When PoTeSe4 [P2/m] is calculated with HISS+SOC (remark: doubtful: it includes the strain energy of another functional's geometry), the energy of mixing ΔE_mix (reference states: TeSe2 and PoSe2, both in space group R-3m) is 2.387 meV/atom.